Crystal	System	Functional	Remark	Smallest-magnitude principal value of the ²⁷Al hyperfine tensor [MHz]	Intermediate-magnitude principal value of the ²⁷Al hyperfine tensor [MHz]	Aluminum-27 A-tensor principal value with the largest magnitude [MHz]
wurtzite AlN	Cr substituting for Al (Cr_Al), charge +1, spin 1, about C3v symmetry, nucleus: Al with 4 N at 1.88 to 1.92 Å, 4.95 Å from the atom with the most spin	HSE06	the isotropic part lacks core polarization	0.04	0.04	0.51